Compound; Space group; Case; Theory; Remark; Result
wurtzite aluminum nitride; -; As_Al, charge -3, spin 1/2, about C1 symmetry, nucleus: Al with 4 N at 1.87 to 1.95 Å and 1 As at 2.52 Å, 2.52 Å from the atom with the most spin; PBEsol on HSE06 geometries; "this charge is never the stable one; the isotropic part lacks core polarization"; "²⁷Al isotropic hyperfine coupling constant 39.8 MHz; b(²⁷Al) = (A_∥ − A_iso)/2 8.35 MHz"
disilicon dinitride oxide; #36; V_N–F_O, ground-state structure at each charge state q; DD-r2SCAN; not checked against measurements; "(1−/2−) double acceptor level above the valence band 6.02 eV; ∂(ε(-1/-2) − E_VBM)/∂P 27 meV/GPa; d(E_C − E_T)/dp, -1/-2 level 36 meV/GPa"
silicon; #227; ordered alloy with C substituting for 1 of 8 Si atoms, charge-neutral Si₇C cell with P4̄3m symmetry, sheared on the (111) plane in the [112̄] direction, remaining stresses relaxed to zero; r2SCAN meta-GGA; -; "bond length d of the most stretched Si–Si pair at a shear strain of 17.5% 2.391 angstrom; bond length d of the most stretched Si–Si pair at a shear strain of 21% 2.411 angstrom; bond length d of the most stretched Si–Si pair at a shear strain of 24.5% 2.433 angstrom; bond length d of the most stretched Si–Si pair at a shear strain of 26.5% 2.446 angstrom; bond length d of the most stretched Si–Si pair at a shear strain of 28% 2.456 angstrom; bond length d of the most stretched Si–Si pair at a shear strain of 31.5% 2.480 angstrom"
amorphous SiCN:H dielectric whose H atomic fraction is 39% (represented by Si₃₆N₂₂C₂₈H₅₄); -; reaction Si-H + H2 → Si-H + H2 of one molecule with one Si-H bond, Si–H 1.49 Å, one bond taken as typical, target Si bearing 1 H, 1 N and 2 C, outgoing H linked to 1 Si; transition-state theory on r2SCAN+rVV10; "not checked against measurements; the glass is a bond-switching model; other bonds change too; may be several orders of magnitude too high; no tunnelling or back reaction"; "log10(k/s⁻¹) at 25 °C, with the molecule already next to the bond -28.6; lg r at 25 °C (reaction frequency r per bond in s⁻¹, gas uptake equilibrated at 1 bar) -35.4"
3C-silicon carbide; #216; Li_Si, charge-neutral, N↑ − N↓ = 3; r2SCAN + T-matrix and Boltzmann transport; "this method missed its lab check; leaves out scattering by the defect's spin or reorientation; may not be converged in the phonon mesh; the change in the bonds probably reaches beyond the atoms calculated"; "κ_lat(300 K) at a defect concentration of 1×10¹⁷ cm⁻³ 504 W/(m K); lattice thermal conductivity at 300 K for a defect concentration of 1 × 10¹⁸ cm⁻³ 493 W/(m K); phonon contribution to the thermal conductivity at 300 K with 1 × 10¹⁹ defects per cm³ 417 W/(m K); lattice thermal conductivity at 300 K for a defect concentration of 1 × 10²⁰ cm⁻³ 235 W/(m K)"
bare Ru(0001); -; "reaction Ru(chd)(CO)3 → Ru(chd)(CO)2* + CO* (Ru(chd)(CO)3 = tricarbonyl(1,3-cyclohexadiene)ruthenium) at a full inhibitor layer of butanethiol (bound by BuSH → C4H9S* + ½ H2; 5.7 per nm²), less one molecule per cell,, 1.57 nm² cell"; r2SCAN+rVV10; "not checked against measurements; other bonds change too; the inhibitors move aside, over an unknown barrier; the top may be a constrained point on the way into the layer"; "energy of the transition state with respect to the separated reactants 0.85 eV; ΔE_TS, inhibited minus uninhibited surface, each at its best site 4.91 eV"
gaseous CoCl2(NH3)⁺; -; quintet, cation of: amminedichlorocobalt; ωB97X-D3(BJ); -; "energy of zero-point vibrations 1.139 eV; lowest harmonic vibrational wavenumber 57 1/cm; maximum harmonic vibrational wavenumber 3557 1/cm"
am-InGaZnO₄; -; Ga atom (bonded to 4 O at 1.81 to 1.93 Å), quenched, defect-free, sample ID 3; r2SCAN with semicore states; "such values missed their lab check; a learned potential made the glass"; ⁷¹Ga C_Q 32.6 MHz
amorphous SiO₂ with 4.1 × 10¹⁴ F atoms/cm²; -; etch step (*O)2SiF2 + CHF3(g) → (*O)SiF3 + *OCHF2 (CHF3 breaking the Si-O back bond), Si center, neighbors before reaction F (1.56 Å), F (1.58 Å), O (1.60 Å) and O (1.61 Å), scission of the 1.61 Å bond, 1.45 nm² cell; HSE06-D3(BJ)//r2SCAN+rVV10; "one edge is a state of the slab's back; one patch of a glass that a learned potential made; one site of one small amorphous model; the surface is metastable, as it has a lower form"; "calculated band gap of the thin slab before the reaction step, including surface states 7.63 eV; energy of the highest occupied state of the initial slab, referenced to vacuum -9.82 eV; E_LUMO − E_vac of the slab before reaction -2.19 eV; calculated E_g of the thin slab at the TS, surface states included 4.23 eV; calculated post-reaction thin-slab bandgap (products adsorbed, surface states included) 7.65 eV"
isolated slab with 6 metal-atom layers built from bulk P42/nmc HfO₂ in the (110) orientation; -; indexing cell 3.6 × 3.6 × 5.2 Å, biaxial strain: +3%, adsorbates: none, symmetry: constrained; r2SCAN+rVV10; "not checked against measurements; keeps its phase only while its symmetry is held"; "cation layer 1–2 spacing (surface layer = 1, avg. of both sides) 2.542 angstrom; cation layer 2–3 spacing (surface layer = 1, avg. of both sides) 2.518 angstrom; cation layer 3–4 spacing (surface layer = 1, avg. of both sides) 2.505 angstrom"
monoclinic zirconia; -; V_O–Si_Zr, +2 charge state, on two oxygen sites, the first with 4 zirconium neighbors at 2.15–2.27 Å, the second with 3 at 2.05–2.16 Å; r2SCAN meta-GGA; such values missed their lab check; "initial-state O 1s BE shift vs. pristine bulk (one atom at 3.1 Å from the defect center, lower-valued of 2 distinct environments there) 0.31 eV; O 1s BE shift vs. defect-free bulk in the initial-state approximation (single atom 3.1 Å from the defect centre, higher-valued of 2 environments at this distance) 0.48 eV; initial-state O 1s BE shift vs. pristine bulk (one atom at 3.5 Å from the defect center, lower-valued of 2 distinct environments there) 0.39 eV; average initial-state O 1s core-level shift (CLS, binding-energy scale) from pristine bulk for 2 atoms in the shell 3.5 Å from the defect center, higher in value of the shell's 2 environments 0.51 eV; initial-state O 1s core-level binding energy shift relative to the pristine crystal for an atom 4.8 Å from the defect center 0.73 eV"
gas-phase reaction MoOCl4 + Si(CH3)(OSiH3)3 → MoO(CH3)Cl3 + SiCl(OSiH3)3; -; "second reactant: a molecular model of a methyl; surface modeled: a low-k organosilicate"; ωB97X-D3(BJ); -; "distance between the newly bonded Mo and C atoms in the first product 2.16 angstrom; Mayer bond order (MBO) of the newly formed Mo–C bond in the first product 1.03; Mo Hirshfeld charge (first product) 0.81 e; Si-Cl bond length in the second product (bond formed by the reaction) 2.06 angstrom; Mayer bond order of the second product's new silicon–chlorine bond 1.12; Hirshfeld charge q(Si) at the reaction site of product 2 0.57 e"
CHNH* → CH* + NH* on Al-terminated RuAl(100); -; -; optB88-vdW//rev-vdW-DF2; not checked against measurements; ΔE of reaction with adsorbates at infinite separation 0.46 eV
metal-to-metal interface of bcc Mo(110) with an interfacial Si dose of 3.6 × 10¹⁴ at/cm²; -; stacking from bottom to top, close-packed rows parallel; PBEsol + Landauer transport; "the same calculation in r2SCAN missed its lab check on sharp joins of pure metals; an idealized interface"; "areal resistance 0.533 fΩ m²; R̄ 38.9 %; area-normalized Landauer conductance 0.7295 ×10¹⁵ S/m²"
free-standing slab model of the anatase (I41/amd) TiO₂ (001) surface containing 6 cation layers; -; 2×2 slab, coverage of 6 HF per 57 Å² on each face; r2SCAN+rVV10; not checked against measurements; "surface energy γ (mean of both faces, relative to the crystal and free HF at 0 K) -1.2 J/m2; binding energy per adsorbed HF relative to the pristine film (negative for favorable binding) -1.516 eV"
gas-phase dissociation Al(nBu)Cl2 → Al(nBu)Cl + Cl; -; -; ωB97M-V//ωB97X-D3(BJ); not checked against measurements; bond cleavage energy at 0 K 5.22 eV
cuprite (cuprous oxide); -; Znᵢ; HSE06 hybrid DFT; "a lower state may be missing; this method missed its lab check on levels"; "0–0 transition energy for hole capture starting from charge state 0 1.03 eV; structural relaxation energy after a defect of charge 0 captures a hole 0.16 eV; avg. phonon energy (h⁺ capture at q = 0) 45 meV; classical hole capture barrier from the configuration coordinate diagram (initial charge 0) 1.17 eV; peak photon energy emitted if hole capture by the 0 charge state is radiative 0.87 eV; emission FWHM at 300 K for hole capture in charge state 0 0.24 eV"
gas-phase dissociative ionization e⁻ + SrMe2 → SrMe⁺ + CH3 + 2 e⁻; -; -; ωB97M-V//ωB97X-D3(BJ); not checked against measurements; thermochemical reaction threshold ΔE(0 K) 7.16 eV
thermal ALD of RuSi on Ru/Si-terminated CsCl-type RuSi(110) from Ru(C6H6)(chd), then Si2H6; -; doses: 10 Pa for 2 s then 100 Pa for 10 s, with 5 s purges, chd: 1,3-cyclohexadiene; a mean-field microkinetic model on rev-vdW-DF2 (worse than guessing on published processes); "this model missed its lab check; growth from the precursor alone may be false; the model has no sink for the precursor's carbon, so any that stays limits growth; no growth of RuSi, with solid C favoured; that may be false, as this functional puts deposition too far uphill; not yet steady"; "net areal density of Ru atoms added per cycle at 400 °C 0.0069 atoms/nm²; net areal density of Si atoms added per cycle at 400 °C 0.010 atoms/nm²"
YAG (Y3Al5O12); Ia-3d; interstitial Ru; DD-RSH-CAM; "a lower state may be missing; less sure for a partly filled d or f shell; the host's gap may be too wide; this method missed its lab check"; "(5+/4+) transition level above the valence band 1.64 eV; (5+/4+) transition level below the conduction band 6.45 eV; (4+/3+) transition level above the valence band 2.34 eV; (4+/3+) transition level below the conduction band 5.75 eV; (3+/2+) triple donor level above the valence band 3.50 eV; (3+/2+) triple donor level below the conduction band 4.59 eV"
amorphous Si3N4 with 4.3 NH2 and 4.3 NH per nm²; -; reaction WCl5 → WCl5* (in which the surface's Si-N bond parts), 1.16 nm² cell; rev-vdW-DF2//r2SCAN+rVV10; "r2SCAN+rVV10 missed its lab check on barriers; its edge-sharing tetrahedra may be unusually reactive; one patch of a glass that a learned potential made; the slab has a lower form"; energy of the transition state with respect to the separated reactants -0.96 eV
ionization of aqueous CH₂N₄ to CHN₄⁻ and H⁺; -; ligand, in any protonation state: tetrazolate; DLPNO-CCSD(T)/CBS//B3LYP-D4 plus ωB97M-V/SMD solvation with no outer waters and a literature proton hydration energy; "the same calculation in ωB97M-V/SMD missed its lab check; the method's mean absolute error on like measurements is 3.2 log units"; pKa (25 °C) 7.2
bimolecular surface step on Al/Ni-terminated NiAl(110) that takes Ni(tmeda)Cl₂* + Al(C₂H₅)₂* to Ni(tmeda)Cl* + Al(C₂H₅)₂Cl*; -; tmeda: tetramethylethylenediamine; rev-vdW-DF2; further bonds break past the saddle; "breaking Ni-Cl bond distance at the TS 2.56 angstrom; r(Cl···Al) of the newly forming bond in the transition structure 2.66 angstrom; magnitude of the imaginary frequency at the transition state in the rigid-slab approximation 41 1/cm; net atomic Bader charges summed over the adsorbate in the transition state -0.22 e; ZPVE correction to the forward barrier height 0.00 eV"
c-C5H5(a) → c-[CCHCHCHCH](a) + H(a) on Al₃Ti(110) (Al-terminated); -; -; harmonic transition-state theory on optB88-vdW//rev-vdW-DF2; the same calculation in rev-vdW-DF2 missed its lab check on barriers; "log10 of the forward rate constant in s⁻¹ at 200 °C 2.7; log10 of the forward rate constant in s⁻¹ at 300 °C 4.4; log10 of the forward rate constant in s⁻¹ at 400 °C 5.6; log₁₀(k_−1/s⁻¹), reverse step, per site with θ = 1 for each reacting adsorbate, T = 300 °C 8.0"
bare (010) surface plane of NiSi (Pnma indexing, shortest cell edge along b); -; full inhibitor layer of butanethiol (bound by BuSH → C4H9S* + H*), in-plane cell area 1.13 nm², areal density of 4.4 molecules/nm²; rev-vdW-DF2//r2SCAN+rVV10; "r2SCAN+rVV10 missed its lab check on layers' densities and losses; the slab has a lower form"; "mean ΔE_r per molecule -1.75 eV; reaction energy for re-adsorption of the most weakly bound molecule -1.60 eV"
clean Si(001)-(2×1) apart from the reaction site; -; "reaction BH2* → BH* + H* (decomposition of an adsorbed fragment; the group's H moves to a surface Si atom that is three or more bonds from its site, and its B atom bonds to a surface Si atom that is two bonds from its site) at the two atoms of one dimer (Si-BH2 and Ge-H), 2.36 nm² surface cell"; rev-vdW-DF2//r2SCAN+rVV10; "r2SCAN+rVV10 missed its lab check on barriers; the starting surface may have a lower form"; "barrier height 1.04 eV; reverse activation energy 1.92 eV"
h-BN-like layered hexagonal ZnO (layers held flat); -; epitaxially strained to the (0001) plane of the wurtzite phase at -2% biaxial strain; r2SCAN+rVV10; -; "crystal volume per cation-sublattice site 21.58 Å^3; c/a ratio 1.578; σ_∥ (mean in-plane stress, tensile positive) -33.0 GPa"
*CH₃N(CH₃)CH₂CN(CH₂)CH₃ → *CH₃N(CH₃)CH₂CN(CH)CH₃ + *H on the Al/Co-terminated CoAl(110) facet; -; -; harmonic transition-state theory on r2SCAN+rVV10//rev-vdW-DF2; "the same calculation in rev-vdW-DF2 missed its lab check on barriers; the slab's lower magnetic state isn't used"; "log10 of the forward rate constant in s⁻¹ at 200 °C 9.5; log10 of the forward rate constant in s⁻¹ at 300 °C 10.2; log10 of the forward rate constant in s⁻¹ at 400 °C 10.6; log₁₀(k_−1/s⁻¹), reverse step, per site with θ = 1 for each reacting adsorbate, T = 300 °C 4.9"
*PF₂ → *PF + *F on the Al/Ir-terminated IrAl(110) facet; -; -; optB88-vdW//rev-vdW-DF2; "the same calculation in rev-vdW-DF2 missed its lab check; the saddle has no imaginary mode on a rigid slab; an earlier saddle may be higher"; activation barrier relative to the adsorbed reactant 0.16 eV
bare Co(0001); -; ordered monolayer of the carboxylic acid C5H10O2 (R-COOH → RCOO* + ½ H2, R = butyl), 4.76 molecules per nm², 1 per cell; rev-vdW-DF2; -; "number of gauche defects in the tails 0 per cell; number of adsorbate–surface bonds averaged over the molecules 2 per molecule; average length of the bonds between the molecule's oxygen and surface cobalt 1.98 angstrom"
gaseous tetraethoxygermane (Ge(OEt)4); -; "C atom (bonded to 2 H, O and C; one of 4 alike), isolated molecule"; r2SCAN on r2SCAN+rVV10 geometries; -; "Bader atomic charge q(C) in the electronic ground state 0.56 e; final-state Bader charge of C, including the core-hole charge -0.56 e"
NaAuIn₂; #63; structure optimized with r2SCAN, axes chosen so that b > c > a; HSE06 + Boltzmann transport with a constant relaxation time; "the same calculation in r2SCAN missed its lab check on Hall coefficients for a constant mean free path; the mean Hall coefficient's sign depends on the scattering that is assumed"; "295 K ordinary Hall coeff. (low field, B along a, − for electrons, + for holes) -2.14 ×10⁻¹⁰ m³/C; ordinary Hall coefficient for B ∥ b and ω_cτ ≪ 1 at 295 K (R_H < 0 for electrons) -0.661 ×10⁻¹⁰ m³/C; normal Hall coefficient at 295 K in a weak magnetic field parallel to c (negative for n-type conduction) 2.38 ×10⁻¹⁰ m³/C; ordinary Hall effect (OHE) coefficient averaged over orientations at 295 K (weak field, negative for electrons) -0.143 ×10⁻¹⁰ m³/C"